Simulation summary

r2SCAN molecular dynamics predicts that one impact of a neutral 25 eV Br atom on clean Si(100) surface with the p(2×2) buckled-dimer reconstruction (impacting along the normal, in-plane distances 1.79 Å from the uppermost Si and 0.84 Å from an Si 1.4 Å below the top, at 0 K) (remark: not checked against measurements; a longer run might end differently; one trajectory, not a mean) has a relaxed depth of the Br that stays (below the host's highest atom, negative above it) of -1.8 Å, a number of the slab's bonds left broken (between the atoms that remain, after relaxing) of 2 and a number of new bonds in the slab (between the atoms that remain, after relaxing) of 3.